First-principles data

| Compound | Space group | System | Functional | Remark | Result |
|---|---|---|---|---|---|
| Mo | Im-3m | nickel atoms randomly occupying molybdenum lattice sites, 3.0 per 100 lattice sites | r2SCAN on PBEsol geometries | - | approximate Mo share of the projected DOS at the Fermi level 92 %; approximate Ni share of the projected DOS at the Fermi level 8 % |
| Cu | Fm-3m | fluorine atoms randomly occupying copper lattice sites, 12.0 per 100 lattice sites | r2SCAN on PBEsol geometries | the lattice partly rebuilt itself on relaxing | approximate Cu share of the projected DOS at the Fermi level 96 %; approximate F share of the projected DOS at the Fermi level 4 % |
| Ru | P6_3/mmc | tin atoms randomly occupying ruthenium lattice sites, 3.1 per 100 lattice sites | r2SCAN on PBEsol geometries | - | approximate Ru share of the projected DOS at the Fermi level 99 %; approximate Sn share of the projected DOS at the Fermi level 1 % |
| TiSi2 | Fddd | randomly placed Ag atoms on Ti sites, 11.9 per 100 lattice sites, or 36% of the Ti sites | r2SCAN on PBEsol geometries | - | approximate Ti share of the projected DOS at the Fermi level 59 %; approximate Si share of the projected DOS at the Fermi level 30 %; approximate Ag share of the projected DOS at the Fermi level 11 % |
| Al3Sc | Pm-3m | randomly placed Ag atoms on Al sites, 2.9 per 100 lattice sites, or 4% of the Al sites | r2SCAN on PBEsol geometries | - | approximate Sc share of the projected DOS at the Fermi level 70 %; approximate Al share of the projected DOS at the Fermi level 26 %; approximate Ag share of the projected DOS at the Fermi level 3 % |